InGaZnO4 (amorphous, low density, 5.53 g/cm³), metal with a share of the trapped electrons at interstitial H (charge -1; with two electrons trapped on metals) / HSE06 ΔSCF on r2SCAN geometries (remark: not checked against measurements; a learned potential made the glass; some sites may ionize in a larger cell; some sites aren't minima in HSE06; most sites include a lasting rearrangement of the glass; most sites are probably less stable than at charge +1) / site-to-site variation (1σ) in the In 3d core-level shift across the 38 sites where the atom in question is In: 0.30 eV